Simulation summary

formula & symmetry & system & theory & remark & result \\
\hline
Ag1 Al4 Co3 & P4/mmm, #123 & under an applied pressure of 1.5 GPa & r2SCAN meta-GGA & - & N(E) within ~0.2 eV of E_F 0.449 states/eV per atom \\
CaEuFe4Si4 & Cmmm & -1% biaxial strain in the (010) plane & SCAN+rVV10 & doubtful: the average over energy may be far from the value at the Fermi level itself, and can even change the other way & N(E) within ~0.2 eV of E_F 0.942 states/eV per atom \\
Ir1 Ni1 Ru4 Ta2 & P4/mmm, #123 & - & r2SCAN meta-GGA & - & N(E) within ~0.2 eV of E_F 0.942 states/eV per atom \\
Al1 As2 In2 N1 & Imm2, #44 & - & DFT (PBEsol) & - & N(E) within ~0.2 eV of E_F 0.095 states/eV per atom; shear modulus (VRH average) 29.35 GPa; E_VRH 78.48 GPa; ν_VRH 0.337; hardness (Vickers, empirical estimate) 4.432 GPa; longitudinal wave velocity of the polycrystalline aggregate 4.648 km/s \\